Computed values

## K2TaNbO6 (Cm), Hf substituting for Ta, 1 in 4
r2SCAN+D3(BJ)-ATM results
substitution energy: 0.93 eV

## AgIn4 (I4/m), (100) surface, 6.9 Å film
HISS results
remark: doubtful: it includes the strain energy of another functional's geometry
γ_surf: 0.39 J/m²

## W4Pt4Ag3Au (I4mm, #107)
r2SCAN results
formation energy from the elements: -0.13 eV per atom

## (11-20)-oriented Mg2Pb2SnS5 surface (R3m, #160), thickness t = 7.9 Å
HISS results
remark: doubtful: the cells may differ in a second way, such as a distortion that only some of them made, so their differences needn't come from the stated change
calculated lowest direct band-gap energy E_dir: 2.707 eV